1. bare Mo(110), Br atom (bonded to Hf, and to 3 Mo of the surface; one of 2 alike) of intact adsorbed HfBr4, coverage 0.89 per nm²: r²SCAN on r²SCAN+rVV10 geometries (remark: partly dissociated, with a bond stretched by over 18%) Q$_{Bader}$ of Br (ground state) -0.60 e, Q$_{Bader}$ of Br (final state, incl. core-hole charge) -0.10 e, core-hole-induced increase in the adsorbate's Bader electron count (overestimates CT) 0.62
2. clean Ir(111) surface, Br atom (bonded to 3 Ir of the surface) of adsorbed atomic Br, coverage 0.98 × 10¹⁴ cm⁻²: r²SCAN on r²SCAN+rVV10 geometries Q$_{Bader}$ of Br (ground state) -0.20 e, Q$_{Bader}$ of Br (final state, incl. core-hole charge) 0.10 e, core-hole-induced increase in the adsorbate's Bader electron count (overestimates CT) 0.70
3. AlNi [Pm$\bar{3}$m], bound Br–vacancy pair, with the vacancy on the Al site,, Br adjacent to 8 Ni and 6 Al: DFT (r2SCAN) q$_{Bader}$(Br) -0.53 e, volume of the Br atom's Bader basin 17.0 Å³
4. Si$_{3}$N$_{4}$(0001) (β phase, NH$_{2}$: 6.0 nm⁻², NH: 6.0 nm⁻²), Br atom (bonded to Br) of intact adsorbed Br2, coverage 0.67 × 10¹⁴ cm⁻²: r²SCAN on r²SCAN+rVV10 geometries (remark: less sure, as electrons probably drifted into a level that the hole pulls down) Q$_{Bader}$ of Br (final state, incl. core-hole charge) 0.18 e, core-hole-induced increase in the adsorbate's Bader electron count (overestimates CT) 0.44
5. clean Rh(111) surface, Br atom (bonded to 3 Rh of the surface) of adsorbed atomic Br, coverage 1.01 × 10¹⁴ cm⁻²: r²SCAN on r²SCAN+rVV10 geometries Q$_{Bader}$ of Br (ground state) -0.27 e, Q$_{Bader}$ of Br (final state, incl. core-hole charge) 0.07 e, core-hole-induced increase in the adsorbate's Bader electron count (overestimates CT) 0.66
6. CdTe [F$\bar{4}$3m], bromine replacing tellurium at the intrinsic stacking fault on the (111) plane, q = +1: DFT (r2SCAN) net atomic charge of Br from Bader analysis, site nearest the fault plane -0.62 e, d$_{min}$(Br–X) at the site nearest the fault plane, X = any neighboring atom 2.99 Å, bromine Bader net charge away from the fault (bulk-like site) -0.62 e, distance between Br and its closest neighboring atom, far from the fault 2.984 Å
7. pristine (010) facet of Pnma NiSi (smallest lattice constant b), Br atom (bonded to Si of the surface; one of 2 alike) of reacted Br2 (split into 2 × Br (on Si)), coverage 0.89 × 10¹⁴ cm⁻²: r²SCAN on r²SCAN+rVV10 geometries (remark: the thin slab distorts; the surface is metastable, as it has a lower form; other products may be lower) Q$_{Bader}$ of Br (ground state) -0.67 e, Q$_{Bader}$ of Br (final state, incl. core-hole charge) -0.04 e, core-hole-induced increase in the adsorbate's Bader electron count (overestimates CT) 0.40
8. amorphous Al$_{2}$O$_{3}$ surface at a coverage of 7.2 OH per nm², Br atom (bonded to Ti; one of 2 alike) of intact adsorbed TiBr4, coverage 0.90 × 10¹⁴ cm⁻²: r²SCAN on r²SCAN+rVV10 geometries (remark: one small patch, and a learned potential made the glass; the surface is metastable, as it has a lower form; partly dissociated, with a bond stretched by over 18%; a bond of the surface opens) Q$_{Bader}$ of Br (ground state) -0.51 e, Q$_{Bader}$ of Br (final state, incl. core-hole charge) 0.10 e, core-hole-induced increase in the adsorbate's Bader electron count (overestimates CT) 0.22, difference between the highest and lowest initial-state Br 3d5/2 shifts of like atoms 0.07 eV
9. α-cristobalite SiO2(101) with 4.9 single silanols per nm², Br atom (bonded to B; accepting an H bond from O; one of 3 alike) of intact adsorbed BBr3, coverage 0.61 per nm²: r²SCAN on r²SCAN+rVV10 geometries Q$_{Bader}$ of Br (ground state) -0.58 e, Q$_{Bader}$ of Br (final state, incl. core-hole charge) 0.11 e, core-hole-induced increase in the adsorbate's Bader electron count (overestimates CT) 0.10, difference between the highest and lowest initial-state Br 3d5/2 shifts of like atoms 0.35 eV
10. Si$_{0.5}$Ge$_{0.5}$(100)(2×1) surface with one hydrogen atom bonded to each end of every dimer, Br atom (bonded to Hf; one of 4 alike) of intact adsorbed HfBr4, coverage 0.82 × 10¹⁴ cm⁻²: r²SCAN on r²SCAN+rVV10 geometries (remark: one random arrangement of the alloy) Q$_{Bader}$ of Br (ground state) -0.55 e, Q$_{Bader}$ of Br (final state, incl. core-hole charge) 0.12 e, core-hole-induced increase in the adsorbate's Bader electron count (overestimates CT) 0.17, difference between the highest and lowest initial-state Br 3d5/2 shifts of like atoms 0.19 eV
11. bare TiN(100), Br atom (bonded to Ti of the surface) of reacted HBr (split into Br (on Ti) and H (on Ti)), coverage 0.86 per nm²: r²SCAN on r²SCAN+rVV10 geometries (remark: other products may be lower) Q$_{Bader}$ of Br (ground state) -0.68 e, Q$_{Bader}$ of Br (final state, incl. core-hole charge) 0.00 e, core-hole-induced increase in the adsorbate's Bader electron count (overestimates CT) 0.33